Within DFT-r2SCAN, Ni3Al4 [Ia-3d] is found to have an avg. Bader charge (Ni) of -2.39 e and an avg. Bader charge (Al) of 1.79 e. La3Ag3Zn8 [Immm] was studied in DFT-r2SCAN, where its avg. Bader charge (La) equals 1.40 e, its avg. Bader charge (Ag) equals -0.47 e and its avg. Bader charge (Zn) equals -0.35 e. CuMn4InSe8 [F-43m] was studied in DFT-r2SCAN, where its avg. Bader charge (Cu) equals 0.50 e, its avg. Bader charge (Mn) equals 1.20 e, its avg. Bader charge (In) equals 1.14 e and its avg. Bader charge (Se) equals -0.81 e. C6H6BrNO [P21/c] was studied in r²SCAN+rVV10, where its avg. Bader charge (C) equals 0.13 e, its avg. Bader charge (H) equals 0.09 e, its avg. Bader charge (O) equals -0.62 e, its avg. Bader charge (N) equals -0.68 e and its avg. Bader charge (Br) equals -0.03 e. Within r²SCAN+rVV10, CsAsH2 [Pmmn] is found to have an avg. Bader charge (Cs) of 0.79 e, an avg. Bader charge (As) of -0.14 e and an avg. Bader charge (H) of -0.32 e. Cr2PdPt9 [P4/mmm] was studied in DFT-r2SCAN, where its avg. Bader charge (Cr) equals 1.21 e, its avg. Bader charge (Pd) equals 0.16 e and its avg. Bader charge (Pt) equals -0.29 e. Within DFT-r2SCAN, SrAu3Sn3 [Pmmn] is found to have an avg. Bader charge (Sr) of 1.46 e, an avg. Bader charge (Au) of -0.89 e and an avg. Bader charge (Sn) of 0.40 e. SrRh3B2 [P6/mmm] was studied in DFT-r2SCAN, where its avg. Bader charge (Sr) equals 1.32 e, its avg. Bader charge (Rh) equals -0.38 e and its avg. Bader charge (B) equals -0.09 e.